Computed values

DFT-r2SCAN run on Cs₃CaEu₄Mo₈O₃₂ (space group P1, #1) finished: mass per unit volume = 4.93 g/cm^3, energy relative to the most stable decomposition products = 11 meV atom⁻¹, cohesive energy per atom = 5.65 eV/atom, density of states at the Fermi level = 0.33 per eV per atom
r2SCAN+rVV10 run on Nb₃Ga (space group P4₂/n, #86) finished: mass per unit volume = 8.29 g/cm^3, energy relative to the most stable decomposition products = 86 meV atom⁻¹, cohesive energy per atom = 6.04 eV/atom, density of states at the Fermi level = 0.83 per eV per atom